Relaxed structures from a DFT study of interstitial H near the interface of SiO2 on the polar faces of 4H-SiC (model 3)

They can include metastable forms and reference structures, such as a clean host or a free molecule. Learned potentials proposed many of the starting structures, and made any amorphous part.

A periodic cell (C91H9O62Si119, net moment 1 μB), relaxed in r2SCAN:
281
Lattice="11.0972 0 0 -0.4268 11.089 0 -0.2774 0.1456 26.3739" pbc="T T T"
C 4.126 4.495 0.588
C 3.279 7.484 0.58
C 0.039 0.053 0.725
C 8.033 0.788 0.652
C 5.031 1.524 0.677
C 1.96 2.184 0.728
C 10.13 3.011 0.706
C 7.136 3.762 0.66
C 1.156 5.221 0.723
C 6.314 6.708 0.739
C 5.512 9.644 0.658
C 9.299 5.965 0.776
C 0.334 8.173 0.769
C 8.51 8.986 0.802
C 2.417 10.41 0.819
Si 3.717 2.75 1.213
Si 2.867 5.737 1.247
Si 9.772 1.263 1.253
Si 6.739 2.026 1.291
Si 0.727 3.497 1.312
Si 8.85 4.24 1.302
Si 5.852 4.981 1.286
Si -0.103 6.456 1.347
Si 8.031 7.204 1.32
Si 5.016 7.941 1.285
Si 4.191 10.883 1.26
Si 2.03 8.658 1.354
Si 10.231 9.447 1.385
Si 7.175 10.186 1.353
Si 1.626 0.544 1.596
C 3.723 2.758 3.143
C 9.729 1.275 3.18
C 6.728 2.02 3.18
C 0.747 3.497 3.206
C 8.855 4.234 3.196
C 5.861 4.979 3.175
C 2.885 5.728 3.157
C -0.097 6.459 3.23
C 8.017 7.217 3.206
C 5.012 7.941 3.179
C 2.039 8.666 3.241
C 7.165 10.164 3.224
C 4.17 10.887 3.177
C 10.176 9.426 3.262
C 1.614 0.543 3.386
Si 6.3 0.298 3.832
Si 8.439 2.508 3.82
Si 5.438 3.254 3.799
Si 2.459 3.998 3.804
Si 10.565 4.735 3.839
Si 7.58 5.475 3.816
Si 4.585 6.214 3.809
Si 1.611 6.943 3.849
Si 6.726 8.432 3.828
Si 3.744 9.169 3.84
Si 3.344 1.044 3.863
Si 0.311 1.791 3.884
Si 9.725 7.697 3.857
Si 0.766 9.887 3.923
Si 8.879 10.653 3.856
C 6.299 0.294 5.728
C 3.328 1.038 5.749
C 8.436 2.511 5.722
C 5.442 3.254 5.699
C 2.462 3.996 5.708
C 10.573 4.737 5.735
C 7.584 5.475 5.712
C 4.59 6.216 5.705
C 1.61 6.95 5.74
C 9.718 7.697 5.748
C 6.726 8.428 5.721
C 3.74 9.172 5.737
C 0.319 1.783 5.764
C 0.757 9.903 5.796
C 8.868 10.648 5.75
Si 6.722 2.022 6.339
Si 3.739 2.765 6.343
Si 8.866 4.242 6.345
Si 5.873 4.984 6.323
Si 2.888 5.719 6.346
Si 5.021 7.936 6.345
Si 1.61 0.551 6.391
Si 9.713 1.285 6.372
Si 0.758 3.507 6.36
Si -0.099 6.467 6.364
Si 8.009 7.199 6.353
Si 2.036 8.672 6.383
Si 10.142 9.415 6.397
Si 7.156 10.148 6.358
Si 4.17 10.891 6.372
C 6.717 2.02 8.225
C 3.729 2.758 8.22
C 0.76 3.502 8.246
C 8.874 4.247 8.231
C 5.874 4.986 8.204
C 2.884 5.722 8.239
C 8.013 7.202 8.241
C 5.021 7.936 8.229
C 7.155 10.14 8.248
C 1.604 0.552 8.29
C 9.716 1.281 8.251
C -0.098 6.48 8.251
C 2.026 8.681 8.268
C 10.143 9.418 8.291
C 4.16 10.888 8.259
Si 7.158 3.755 8.831
Si 4.172 4.468 8.827
Si 10.987 0.056 8.923
Si 8.006 0.783 8.854
Si 4.998 1.534 8.869
Si 2.039 2.282 8.909
Si 10.15 3.004 8.874
Si 1.157 5.23 8.861
Si 9.299 5.98 8.877
Si 6.306 6.71 8.855
Si 3.314 7.464 8.863
Si 0.329 8.194 8.931
Si 8.44 8.914 8.912
Si 5.443 9.656 8.88
Si 2.454 10.398 8.915
C 7.996 0.774 10.724
C 7.161 3.761 10.7
C 4.172 4.457 10.704
C 1.143 5.233 10.749
C 6.309 6.712 10.74
C 10.978 0.063 10.835
C 4.981 1.536 10.761
C 2.041 2.288 10.828
C 10.157 2.999 10.761
C 9.317 5.987 10.768
C 3.309 7.475 10.755
C 8.447 8.905 10.827
C 5.436 9.648 10.772
C 2.446 10.397 10.818
C 0.334 8.207 10.86
Si 2.887 5.713 11.152
Si 6.714 2.026 11.279
Si 8.883 4.251 11.319
Si 5.862 4.986 11.31
Si 1.599 0.556 11.443
Si 9.662 1.296 11.417
Si 0.753 3.522 11.436
Si 8.013 7.159 11.436
Si 5.018 7.912 11.397
Si 7.149 10.144 11.381
Si 4.161 10.889 11.4
Si 3.745 2.786 11.482
Si -0.081 6.48 11.468
Si 2.044 8.679 11.501
Si 10.141 9.436 11.509
H 2.792 5.63 12.921
C 6.706 2.005 13.088
C 8.904 4.265 13.147
C 5.809 4.986 13.131
C 1.594 0.583 13.328
C 9.604 1.308 13.331
C 0.734 3.535 13.343
C 5.007 7.871 13.284
C 7.13 10.124 13.253
C 4.175 10.885 13.292
C -0.058 6.489 13.394
C 8.003 7.113 13.367
C 3.77 2.793 13.499
C 2.074 8.692 13.461
C 10.138 9.46 13.473
Si 6.313 0.344 13.77
Si 0.225 1.792 13.85
Si 3.339 1.02 13.948
Si 8.277 2.656 13.857
Si 5.636 3.296 13.903
Si 10.519 4.767 13.913
Si 7.514 5.264 13.886
Si 6.729 8.374 13.85
Si 4.681 6.151 14.024
Si 9.695 7.682 14.014
Si 3.844 9.159 13.985
Si 8.768 10.675 13.994
C 2.863 5.678 14.112
Si 0.787 9.982 14.066
Si 1.576 7.035 14.235
Si 2.373 3.871 14.263
C 7.16 3.724 15.11
O 6.43 0.582 15.385
O 0.011 1.784 15.459
H 9.663 7.65 15.494
O 6.717 8.367 15.479
O 3.362 0.826 15.578
O 10.278 4.846 15.554
O 5.256 6.021 15.557
O 4.209 9.134 15.624
O 8.449 10.727 15.629
O 0.973 10.209 15.71
O 1.991 3.448 15.833
O 1.401 7.387 15.842
H 7.17 3.732 16.196
Si 5.559 8.814 16.522
Si 7.106 11.159 16.452
Si 2.35 0.1 16.616
Si 0.883 2.501 16.605
Si 10.547 4.828 17.148
Si 4.811 6.144 17.099
O 3.227 6.01 17.208
Si 1.814 6.753 17.275
O 6.29 10.03 17.304
O 1.561 1.29 17.411
O 7.902 1.262 17.461
O -0.159 3.304 17.547
O 0.742 5.636 17.623
O 5.265 7.627 17.582
O 2.708 10.463 17.817
O 5.469 4.947 17.931
O 9.367 5.533 18.011
O 1.84 7.74 18.551
Si 7.591 1.692 18.967
O 7.018 3.201 19.033
Si 5.704 4.109 19.283
Si 2.572 10.498 19.432
Si 9.612 6.253 19.463
O 10.487 7.635 19.463
O 6.526 0.689 19.688
O 4.45 3.157 19.655
O 8.985 1.632 19.791
Si 0.888 8.189 19.79
O 3.831 9.597 19.929
O 1.15 9.799 19.859
O 8.145 6.628 20.007
O 3.057 0.913 20.055
O 10.396 5.143 20.366
O 5.973 5.168 20.474
O 5.858 7.833 20.529
Si 3.832 2.148 20.775
Si 6.764 6.532 20.832
Si 4.766 8.91 21.052
Si 6.275 0.58 21.3
O 1.294 7.619 21.257
Si 9.04 1.69 21.399
O 5.012 1.507 21.684
O 5.588 10.134 21.748
O 2.908 3.019 21.769
Si 10.347 4.479 21.838
O 9.389 3.183 21.869
O 10.125 0.655 21.989
O 7.596 1.215 21.989
O 2.776 5.683 22.096
O 3.788 8.116 22.056
Si 2.449 7.258 22.332
O 7.136 6.434 22.406
O 0.686 4.113 22.451
Si 2.288 4.233 22.631
O 9.665 5.572 22.792
O 8.747 9.629 23.243
Si 9.506 11.052 23.43
Si 8.281 6.01 23.453
O 2.007 7.578 23.892
O -0.12 11.016 24.095
O 2.71 4.179 24.21
O 8.694 7.284 24.34
O 9.036 0.83 24.448
Si 8.066 8.743 24.416
O 7.785 4.908 24.496
O 6.459 8.612 24.507
O 7.146 2.428 24.647
O 5.288 4.134 24.59
O 5.965 11.099 24.647
O 4.088 6.403 24.746
O 3.966 9.105 24.675
Si 3.925 4.82 25.097
Si 3.178 7.726 25.056
Si 7.597 0.989 25.173
Si 6.765 3.875 25.183
Si 5.392 9.67 25.177
Si 0.826 0.39 25.543
O 1.366 1.965 25.681
O 8.534 9.462 25.779
O 1.75 10.546 25.767
H 4.762 1.653 25.952
H 9.884 3.18 25.981
H 0.826 5.363 25.997
H 6.052 6.853 26.018
H 0.058 8.329 26.045
H 9.061 6.123 26.062

A periodic cell (C91H9O62Si119, net moment 1 μB), relaxed in r2SCAN:
281
Lattice="11.0972 0 0 -0.4268 11.089 0 -0.2774 0.1456 26.3739" pbc="T T T"
C 4.121 4.501 0.591
C 3.267 7.491 0.577
C 0.033 0.06 0.738
C 8.028 0.794 0.661
C 5.026 1.533 0.688
C 1.954 2.191 0.741
C 10.126 3.02 0.719
C 7.135 3.77 0.669
C 1.15 5.228 0.733
C 6.308 6.715 0.748
C 5.503 9.651 0.664
C 9.294 5.975 0.783
C 0.328 8.181 0.78
C 8.505 8.988 0.809
C 2.411 10.418 0.831
Si 3.712 2.759 1.224
Si 9.767 1.271 1.264
Si 6.735 2.034 1.3
Si 0.722 3.505 1.326
Si 8.847 4.25 1.314
Si 5.847 4.987 1.293
Si 2.863 5.745 1.252
Si 8.025 7.21 1.334
Si 5.007 7.947 1.288
Si 4.185 10.892 1.271
Si -0.108 6.464 1.358
Si 2.024 8.665 1.363
Si 10.224 9.453 1.395
Si 7.169 10.19 1.358
Si 1.62 0.552 1.609
C 9.726 1.286 3.191
C 6.724 2.031 3.19
C 3.719 2.77 3.154
C 0.744 3.508 3.22
C 8.852 4.245 3.208
C 5.856 4.988 3.184
C 2.882 5.738 3.167
C -0.1 6.468 3.242
C 8.014 7.224 3.22
C 5.006 7.949 3.186
C 7.162 10.172 3.23
C 4.165 10.898 3.187
C 2.036 8.675 3.251
C 10.172 9.434 3.273
C 1.61 0.553 3.399
Si 6.297 0.308 3.839
Si 8.436 2.518 3.83
Si 5.433 3.265 3.811
Si 2.455 4.01 3.82
Si 7.573 5.483 3.829
Si 4.58 6.223 3.822
Si 6.721 8.441 3.836
Si 3.74 9.179 3.85
Si 3.34 1.058 3.876
Si 0.308 1.803 3.899
Si 10.563 4.745 3.854
Si 1.608 6.952 3.862
Si 9.723 7.705 3.87
Si 0.763 9.897 3.935
Si 8.876 10.662 3.864
C 6.298 0.306 5.733
C 8.433 2.522 5.731
C 5.438 3.267 5.713
C 2.46 4.011 5.727
C 7.576 5.484 5.728
C 4.585 6.227 5.721
C 6.723 8.439 5.729
C 3.738 9.186 5.746
C 3.326 1.058 5.764
C 0.318 1.8 5.78
C 10.571 4.749 5.75
C 1.61 6.962 5.757
C 9.72 7.705 5.762
C 0.757 9.915 5.808
C 8.868 10.66 5.757
Si 6.719 2.034 6.346
Si 5.863 4.994 6.345
Si 1.608 0.567 6.402
Si 9.711 1.297 6.382
Si 3.737 2.785 6.367
Si 0.757 3.524 6.385
Si 8.863 4.253 6.356
Si 2.886 5.731 6.373
Si -0.095 6.474 6.386
Si 8.007 7.21 6.361
Si 5.016 7.949 6.357
Si 2.037 8.684 6.398
Si 10.142 9.426 6.406
Si 7.155 10.16 6.361
Si 4.168 10.908 6.377
C 6.715 2.034 8.231
C 8.873 4.258 8.24
C 5.861 4.996 8.233
C 8.014 7.213 8.245
C 5.016 7.952 8.241
C 7.157 10.155 8.248
C 1.602 0.57 8.299
C 9.715 1.296 8.26
C 3.728 2.785 8.253
C 0.763 3.524 8.277
C 2.883 5.738 8.267
C -0.089 6.484 8.278
C 2.03 8.695 8.284
C 10.143 9.431 8.297
C 4.159 10.91 8.261
Si 7.157 3.766 8.838
Si 10.986 0.069 8.93
Si 8.003 0.798 8.857
Si 4.997 1.554 8.88
Si 2.038 2.296 8.933
Si 10.151 3.018 8.887
Si 4.152 4.498 8.893
Si 1.179 5.246 8.922
Si 9.299 5.99 8.881
Si 6.307 6.724 8.86
Si 3.311 7.468 8.895
Si 0.329 8.206 8.941
Si 8.44 8.928 8.912
Si 5.444 9.678 8.873
Si 2.454 10.419 8.915
C 7.992 0.79 10.726
C 7.164 3.77 10.703
C 6.315 6.728 10.739
C 10.975 0.074 10.84
C 4.981 1.558 10.77
C 10.159 3.01 10.775
C 4.142 4.498 10.792
C 1.179 5.245 10.831
C 9.317 5.995 10.768
C 3.31 7.482 10.78
C 8.447 8.918 10.825
C 5.442 9.682 10.756
C 2.447 10.429 10.813
C 2.039 2.296 10.854
C 0.335 8.218 10.863
Si 6.712 2.041 11.289
Si 8.884 4.261 11.323
Si 5.873 4.997 11.309
Si 9.655 1.305 11.417
Si 2.888 5.763 11.423
Si 8.02 7.171 11.431
Si 5.031 7.953 11.366
Si 7.151 10.161 11.378
Si 4.164 10.912 11.396
Si 1.592 0.568 11.457
Si 3.738 2.792 11.516
Si 0.756 3.518 11.474
Si -0.086 6.484 11.47
Si 2.051 8.716 11.478
Si 10.14 9.444 11.507
C 6.697 2.026 13.1
C 8.916 4.271 13.149
C 5.854 5.001 13.127
C 5.076 7.955 13.235
C 1.574 0.586 13.35
C 9.569 1.297 13.325
C 2.959 6.011 13.266
C 7.139 10.142 13.251
C 4.189 10.889 13.288
C 0.695 3.468 13.389
C -0.055 6.486 13.391
C 8.027 7.125 13.36
C 2.073 8.777 13.418
C 3.775 2.733 13.536
C 10.136 9.46 13.464
Si 6.319 0.357 13.775
Si 4.692 6.243 13.819
Si 6.763 8.397 13.833
Si 0.166 1.746 13.875
Si 8.27 2.669 13.859
Si 5.631 3.32 13.925
Si 10.528 4.756 13.928
Si 7.537 5.279 13.886
Si 3.34 0.97 13.966
H 2.724 5.109 13.96
Si 1.643 7.076 14.011
Si 9.712 7.683 14.016
Si 3.862 9.176 13.957
Si 8.763 10.668 13.99
Si 0.778 9.981 14.052
Si 2.29 3.563 14.396
C 7.162 3.746 15.12
O 6.436 0.573 15.395
O 4.84 5.989 15.435
O -0.115 1.67 15.483
H 9.695 7.655 15.499
O 6.709 8.282 15.459
O 3.308 0.757 15.595
O 10.237 4.783 15.557
O 4.216 9.126 15.593
O 8.439 10.668 15.624
O 1.722 7.095 15.666
O 0.967 10.087 15.708
O 1.922 3.164 15.958
H 7.182 3.739 16.205
Si 5.548 8.75 16.489
Si 7.102 11.105 16.452
Si 1.889 11.082 16.627
Si 0.734 2.307 16.689
Si 4.743 6.047 17.04
Si 10.508 4.758 17.147
Si 1.853 6.632 17.215
O 6.282 9.961 17.28
O 1.396 1.065 17.46
O 7.928 1.194 17.465
O 0.711 5.584 17.546
O 3.221 5.84 17.47
O 5.24 7.527 17.5
O -0.252 3.224 17.584
O 5.549 4.853 17.755
O 2.763 10.426 17.803
O 9.354 5.493 18.018
O 1.77 7.76 18.373
Si 7.618 1.659 18.96
O 7.047 3.17 19.001
Si 5.727 4.088 19.17
O 10.504 7.613 19.437
Si 2.606 10.479 19.416
Si 9.63 6.234 19.455
O 4.471 3.146 19.58
O 6.551 0.663 19.684
Si 0.917 8.164 19.701
O 9.008 1.613 19.791
O 1.183 9.771 19.817
O 3.857 9.577 19.926
O 3.086 0.902 20.022
O 8.176 6.627 20.016
O 5.955 5.201 20.319
O 10.427 5.131 20.354
O 5.905 7.851 20.531
Si 3.855 2.156 20.722
Si 6.771 6.514 20.792
O 1.383 7.573 21.148
Si 4.799 8.91 21.056
Si 6.289 0.586 21.295
Si 9.056 1.686 21.398
O 5.031 1.531 21.648
O 2.925 3.027 21.712
Si 10.371 4.476 21.83
O 5.593 10.147 21.76
O 9.415 3.179 21.86
O 10.13 0.649 22.002
O 7.606 1.227 21.986
O 2.818 5.672 22.091
O 3.83 8.104 22.058
Si 2.483 7.247 22.293
O 0.711 4.118 22.445
O 7.108 6.322 22.369
Si 2.317 4.223 22.61
O 9.673 5.571 22.772
O 8.733 9.633 23.251
Si 8.274 5.978 23.426
Si 9.498 11.051 23.443
O 2.011 7.586 23.845
O -0.129 11.014 24.112
O 2.738 4.153 24.19
O 8.655 7.273 24.294
Si 8.049 8.736 24.413
O 9.027 0.833 24.459
O 7.821 4.884 24.498
O 6.442 8.614 24.512
O 5.307 4.168 24.595
O 7.126 2.425 24.658
O 4.067 6.407 24.746
O 3.952 9.115 24.676
O 5.959 11.1 24.655
Si 3.159 7.734 25.04
Si 3.927 4.823 25.095
Si 7.589 0.99 25.183
Si 6.775 3.88 25.192
Si 5.378 9.674 25.183
Si 0.819 0.396 25.557
O 1.358 1.972 25.693
O 8.535 9.434 25.781
O 1.744 10.554 25.779
H 4.757 1.662 25.962
H 9.881 3.191 25.994
H 0.817 5.367 26.007
H 6.05 6.86 26.026
H 9.052 6.133 26.068
H 0.05 8.337 26.056

A periodic cell (C91H9O62Si119, charge -1), relaxed in r2SCAN:
281
Lattice="11.0972 0 0 -0.4268 11.089 0 -0.2774 0.1456 26.3739" pbc="T T T"
C 4.122 4.499 0.593
C 3.27 7.487 0.572
C 0.035 0.055 0.733
C 8.029 0.791 0.657
C 5.027 1.528 0.684
C 1.956 2.187 0.737
C 10.127 3.015 0.714
C 7.133 3.766 0.665
C 1.152 5.223 0.729
C 6.31 6.711 0.743
C 5.506 9.647 0.66
C 9.296 5.969 0.778
C 0.33 8.175 0.776
C 8.507 8.986 0.806
C 2.413 10.412 0.825
Si 3.713 2.754 1.225
Si 9.769 1.266 1.264
Si 6.735 2.029 1.3
Si 0.724 3.5 1.324
Si 8.847 4.245 1.312
Si 5.848 4.984 1.295
Si 2.863 5.742 1.254
Si 8.027 7.206 1.33
Si 5.01 7.943 1.287
Si 4.186 10.887 1.271
Si -0.107 6.458 1.356
Si 2.026 8.66 1.362
Si 10.227 9.448 1.395
Si 7.171 10.187 1.358
Si 1.623 0.546 1.607
C 9.727 1.278 3.185
C 6.725 2.023 3.186
C 3.72 2.762 3.151
C 0.745 3.499 3.214
C 8.852 4.238 3.202
C 5.857 4.981 3.181
C 2.882 5.732 3.163
C -0.099 6.46 3.236
C 8.015 7.218 3.213
C 5.007 7.942 3.181
C 2.037 8.667 3.245
C 7.162 10.165 3.225
C 4.167 10.889 3.183
C 10.175 9.427 3.268
C 1.612 0.544 3.394
Si 6.298 0.299 3.84
Si 8.437 2.511 3.829
Si 5.434 3.257 3.812
Si 2.456 4.002 3.819
Si 7.575 5.476 3.829
Si 4.581 6.216 3.822
Si 6.723 8.433 3.837
Si 3.342 1.049 3.877
Si 0.309 1.793 3.897
Si 10.563 4.737 3.852
Si 1.609 6.945 3.863
Si 9.724 7.697 3.87
Si 3.74 9.17 3.851
Si 0.766 9.887 3.936
Si 8.877 10.654 3.862
C 6.298 0.295 5.73
C 8.435 2.513 5.724
C 5.44 3.256 5.709
C 2.461 4 5.719
C 10.571 4.739 5.742
C 7.576 5.476 5.722
C 4.586 6.217 5.715
C 6.724 8.429 5.725
C 3.739 9.174 5.742
C 8.867 10.649 5.749
C 3.328 1.046 5.761
C 0.319 1.786 5.772
C 1.61 6.951 5.75
C 9.719 7.695 5.756
C 0.76 9.901 5.804
Si 6.721 2.023 6.347
Si 5.864 4.985 6.348
Si 1.61 0.552 6.404
Si 9.712 1.285 6.379
Si 3.739 2.775 6.368
Si 0.756 3.512 6.379
Si 8.863 4.244 6.355
Si 2.886 5.721 6.372
Si -0.096 6.465 6.387
Si 8.008 7.201 6.365
Si 5.017 7.937 6.361
Si 2.04 8.669 6.407
Si 10.141 9.417 6.405
Si 7.155 10.149 6.365
Si 4.169 10.893 6.382
C 6.718 2.019 8.225
C 3.731 2.773 8.245
C 8.87 4.248 8.231
C 5.86 4.986 8.228
C 8.015 7.203 8.243
C 5.018 7.935 8.237
C 7.156 10.142 8.248
C 1.604 0.551 8.291
C 9.715 1.28 8.251
C 0.76 3.509 8.259
C 2.882 5.724 8.254
C -0.09 6.474 8.269
C 2.035 8.672 8.287
C 10.141 9.422 8.285
C 4.16 10.89 8.258
Si 7.154 3.755 8.836
Si 10.987 0.056 8.93
Si 8.007 0.783 8.861
Si 4.999 1.536 8.873
Si 2.038 2.28 8.921
Si 10.146 3.004 8.875
Si 4.147 4.492 8.902
Si 1.179 5.233 8.912
Si 9.302 5.981 8.891
Si 6.309 6.713 8.867
Si 3.318 7.44 8.913
Si 0.324 8.199 8.943
Si 8.443 8.916 8.918
Si 5.444 9.657 8.882
Si 2.454 10.394 8.931
C 8 0.772 10.73
C 7.157 3.756 10.696
C 6.323 6.714 10.743
C 10.977 0.068 10.838
C 4.988 1.533 10.753
C 2.04 2.28 10.826
C 10.143 2.992 10.752
C 4.128 4.502 10.786
C 1.164 5.212 10.789
C 9.328 5.987 10.767
C 3.344 7.445 10.788
C 0.306 8.232 10.835
C 8.447 8.908 10.829
C 5.445 9.655 10.764
C 2.446 10.384 10.816
Si 6.716 2.023 11.28
Si 8.881 4.257 11.309
Si 5.857 4.986 11.304
Si 1.609 0.545 11.44
Si 9.664 1.296 11.425
Si 0.738 3.512 11.413
Si 8.03 7.153 11.434
Si 5.03 7.921 11.385
Si 7.15 10.141 11.385
Si 4.156 10.883 11.389
Si 3.755 2.791 11.464
Si 2.817 5.764 11.517
Si -0.036 6.495 11.496
Si 2.034 8.619 11.527
Si 10.143 9.439 11.509
H 1.655 6.972 12.164
C 6.714 2 13.09
C 8.899 4.252 13.132
C 5.857 4.986 13.122
C 1.599 0.595 13.327
C 0.708 3.523 13.3
C 5.021 7.886 13.267
C 7.138 10.116 13.261
C 4.193 10.887 13.273
C 9.611 1.304 13.353
C 3.791 2.773 13.448
C -0.118 6.479 13.419
C 8.014 7.115 13.364
C 2.896 5.641 13.489
C 2.088 8.773 13.47
C 10.15 9.462 13.482
Si 6.32 0.338 13.766
Si 0.239 1.802 13.846
Si 6.731 8.357 13.843
Si 3.358 1.021 13.913
Si 8.279 2.656 13.857
Si 5.643 3.301 13.886
Si 10.5 4.76 13.896
Si 7.532 5.267 13.877
Si 4.638 6.135 13.874
Si 1.645 6.998 13.948
Si 9.696 7.684 14.033
Si 3.847 9.172 13.972
Si 8.778 10.665 13.995
Si 2.398 3.911 14.055
Si 0.805 10.002 14.082
C 7.159 3.728 15.109
O 6.438 0.558 15.388
O 3.417 0.84 15.541
O 0.089 1.863 15.464
O 10.197 4.789 15.535
O 4.915 5.966 15.488
H 9.659 7.678 15.518
O 6.708 8.275 15.474
O 1.751 7.191 15.637
O 4.229 9.155 15.61
O 8.456 10.692 15.636
O 2.054 3.623 15.693
O 0.985 10.258 15.738
H 7.166 3.723 16.194
Si 7.105 11.111 16.446
Si 1.014 2.639 16.53
Si 5.551 8.758 16.499
Si 2.394 0.167 16.595
Si 10.521 4.869 17.108
Si 4.716 6.067 17.073
Si 1.856 6.761 17.177
O 6.302 9.964 17.291
O 1.706 1.441 17.355
O 7.9 1.213 17.462
O 0.014 3.42 17.538
O 0.589 5.871 17.506
O 3.176 5.885 17.465
O 5.216 7.55 17.527
O 5.506 4.88 17.819
O 2.74 10.535 17.81
O 9.328 5.472 18.038
O 1.827 7.857 18.383
Si 7.599 1.67 18.956
O 7.035 3.182 19.024
Si 5.723 4.109 19.214
Si 9.643 6.258 19.444
O 10.518 7.641 19.427
Si 2.594 10.524 19.417
O 4.468 3.175 19.639
O 6.53 0.682 19.692
Si 0.928 8.209 19.69
O 8.995 1.609 19.78
O 1.171 9.821 19.832
O 3.846 9.609 19.918
O 8.196 6.662 20.027
O 3.079 0.926 20.071
O 5.985 5.215 20.364
O 10.443 5.169 20.363
O 5.906 7.875 20.509
Si 3.853 2.173 20.765
Si 6.785 6.55 20.793
Si 4.793 8.928 21.035
O 1.386 7.609 21.142
Si 6.284 0.599 21.303
Si 9.055 1.69 21.385
O 5.035 1.545 21.683
O 2.92 3.033 21.761
O 9.416 3.187 21.833
Si 10.364 4.49 21.824
O 5.587 10.157 21.757
O 10.132 0.659 21.996
O 7.61 1.23 21.986
O 3.837 8.109 22.041
O 2.801 5.684 22.089
Si 2.482 7.265 22.281
O 7.113 6.393 22.377
O 0.697 4.13 22.458
Si 2.3 4.242 22.628
O 9.653 5.564 22.779
O 8.739 9.638 23.246
Si 8.264 6 23.431
Si 9.501 11.058 23.436
O 2.021 7.596 23.84
O -0.126 11.018 24.105
O 2.712 4.183 24.209
O 8.673 7.282 24.307
Si 8.058 8.744 24.413
O 9.03 0.836 24.454
O 7.78 4.908 24.491
O 6.451 8.618 24.509
O 5.286 4.141 24.596
O 7.14 2.431 24.652
O 4.078 6.408 24.744
O 3.961 9.114 24.67
O 5.963 11.104 24.651
Si 3.167 7.734 25.037
Si 3.922 4.826 25.104
Si 7.593 0.994 25.181
Si 6.762 3.879 25.19
Si 5.385 9.676 25.181
Si 0.821 0.393 25.554
O 1.362 1.967 25.688
O 8.538 9.446 25.779
O 1.745 10.549 25.773
H 4.757 1.657 25.959
H 9.883 3.185 25.989
H 0.82 5.362 26.004
H 6.051 6.853 26.022
H 9.056 6.127 26.063
H 0.051 8.332 26.052
